Simulation summary

MACE-MPA-0 (machine-learned potential) gives neutral antisite cobalt on the gallium sublattice (Co_Ga) (12-fold site) in Zr3Co2Ga4 in P-6 (27 atoms per supercell, pure elements as reference) a formation enthalpy of 1.2 eV.
r2SCAN gives the (100) surface of SrIrNiSb2 in P4/nmm (13.6 Å film) a workfunction of 4.0 eV.
HSE12s predicts that a FeRhNi2(100) slab in I4/mmm (7.1 Å slab) has an electronic density of states near the Fermi level (within about 0.2 eV) of 0.255 states/eV per atom, a spin polarization near E_F of -33.54 % and a highest spin magnetic moment among all atomic sites of 3.680 μB.
PBEsol gives a CaZnPH(11-20) slab in P63mc (4.0 Å slab) an IP of 4.6 eV.
LDA predicts that Ag3AsS4 in I-42m has a calculated energy band gap of 0.4 eV.
HSE06 gives a TaNb7(100) slab in I4/mmm (6.9 Å slab) a workfunction of 4.8 eV.
optPBE-vdW predicts that Cs2NiCl5 in I4mm has a formation energy per atom of -1.5 eV per atom.
N12-SX gives a LaAuS2(10-10) slab in R-3m (7.7 Å slab) a conduction band minimum below the vacuum level of 3.8 eV.
r2SCAN gives a Pb3Sn2S2Se3(11-20) slab in R3m (8.4 Å slab) (remark: doubtful: the cells may differ in a second way, such as a distortion that only some of them made, so their differences needn't come from the stated change) an IP of 4.6 eV.
r2SCAN predicts that a cobalt substitutional on nickel (Co_Ni) in Pt3Ni in Pmmm (1 in every 8 substituted) has an electronic density of states near the Fermi level (within about 0.4 eV) of 1.133 states/eV per atom, a spin polarization near E_F of -31.34 %, a total magnetic moment per cell of 17.48 μB and a highest spin magnetic moment among all atomic sites of 2.214 μB.
LDA predicts that a neutral vacancy on the platinum sublattice (V_Pt) (next to 3 Ga, 4 Pt and 4 Y) in Y2Pt3PdGa2 in P3m1 (32-site supercell) has an electronic density of states near the Fermi level (within about 0.4 eV) of 0.501 states/eV per atom.
PBEsol predicts that a silicon substitutional on aluminum (Si_Al) (next to 6 Al, 3 Co, 2 Rh and 3 Ru) in RuRhCoAl3 in P3m1 (1 in every 18 substituted) has an electronic density of states near the Fermi level (within about 0.4 eV) of 0.267 states/eV per atom.
r2SCAN+SOC predicts that an arsenic substitutional on sulfur (As_S) (next to 1 Hg and 3 Zn) in HgZn2S2Te in P3m1 (1 in every 8 substituted) has a calculated maximum gap around the Fermi energy of 0.329 eV and a calculated E_LUMO − E_HOMO of 0.000 eV.
HSE12s predicts that the (110) surface of Ag3Zn2F8 in C2/m (11.1 Å film) has a calculated energy band gap of 0.2 eV.
r2SCAN predicts that a palladium substitutional on boron (Pd_B) in zincblende boron arsenide (1 in every 27 substituted) has a calculated maximum gap around the Fermi energy of 0.201 eV and a calculated E_LUMO − E_HOMO of 0.000 eV. In experiments on undoped BAs (cubic, F-43m), the band gap is 1.81 eV.
PBEsol gives the (11-20) surface of CuCrS2 in R3m (6.9 Å film) a surface energy σ of 0.8 J/m².
PBEsol gives a Mn3Zn2Ga2(100) slab in C2/m (4.5 Å slab) a surface energy σ of 1.5 J/m².
vdW-DF2 predicts that a neutral silver interstitial (Ag_i) in Ag2HgSiSe2Te2 in C2 (32 atoms per supercell, pure elements as reference) (remark: doubtful: it includes the strain energy of another functional's geometry) has a formation enthalpy of 1.8 eV.
PBEsol predicts that a hafnium substitutional on platinum (Hf_Pt) in L12 FePt3 (1 in every 24 substituted) (remark: not the ground state) has an electronic density of states near the Fermi level (within about 0.4 eV) of 1.017 states/eV per atom, a spin polarization near E_F of -43.56 % and a highest spin magnetic moment among all atomic sites of 3.231 μB.
PBEsol predicts that an IrCo6Ni5(001) slab in Immm (10.4 Å slab) has an electronic density of states near the Fermi level (within about 0.2 eV) of 1.420 states/eV per atom, a spin polarization near E_F of -54.48 % and a highest spin magnetic moment among all atomic sites of 1.911 μB.
PET-OMat-S (machine-learned potential) gives a neutral vacancy on the aluminum sublattice (V_Al) (next to 2 Ag, 8 Al and 2 Cu) in TiAgCuAl9 in P4mm (24 atoms per supercell, pure elements as reference) a formation enthalpy of 0.2 eV.
r2SCAN predicts that a calcium substitutional on lutetium (Ca_Lu) in hexagonal lutetium trihydride (1 in every 6 substituted) has an energy of substitution of 2.0 eV.
r2SCAN+rVV10 predicts that HfZrNb2Se6Te2 in Pm has an electronic density of states near the Fermi level (within about 0.4 eV) of 0.480 states/eV per atom, an arithmetic mean of the Voigt and Reuss shear moduli of 26.14 GPa, a Hill Young's modulus E_H of 63.45 GPa, a formation energy referenced to the Pm phases of HfNbSe3Te and ZrNbSe3Te of 2.339 meV atom⁻¹ and a Poisson's ratio ν_H in the Hill approximation of 0.213.
PBEsol+D3(BJ) gives the (11-20) surface of Zn5SSe3Te in R3m (8.0 Å film) an IP of 5.6 eV.
r2SCAN+D3(BJ) gives the (100) surface of ScSbTe in I4/mmm (4.1 Å film) a calculated energy band gap of 1.0 eV.
MACE-MPA-0 (machine-learned potential) predicts that CaYSeS in R3m has a lowest q = 0 optical phonon frequency ν_opt (minus sign if imaginary) of 130.4 cm^-1.
HSE12 predicts that the (11-20) surface of CuHfNS in R-3m (9.0 Å film) has a calculated lowest direct bandgap of 2.283 eV.
PET-OMAD-S (machine-learned potential) predicts that neutral antisite lead on the tantalum sublattice (Pb_Ta) in K3Ta2PbO9 in P-3m1 (30 atoms per supercell, pure elements as reference) has a formation enthalpy of 10.3 eV.
r2SCAN gives the (11-20) surface of La2GaTe in R-3m (10.8 Å film) a ⟨d_NN⟩ of 3.041 angstrom, an extent of the slab's atomic coordinates along the surface normal of 9.052 angstrom and a minimum interatomic distance of 2.928 angstrom.
HISS gives LaU3As4 in Pm-3m (remark: doubtful: the cells may be in different spin or electronic states, so their differences needn't come from the stated change) a highest spin magnetic moment among all atomic sites of 2.254 μB.
PBEsol+D3 gives Ba2Mg2AsPH2 in P31m (remark: doubtful: it includes the strain energy of another functional's geometry) a formation energy referenced to the P3m1 phases of BaMgAsH and BaMgPH of 0.637 meV atom⁻¹.
HSE06 gives a Pt2Ni8Ga(100) slab in C2/m (12.3 Å slab) a calculated energy band gap of 0.0 eV.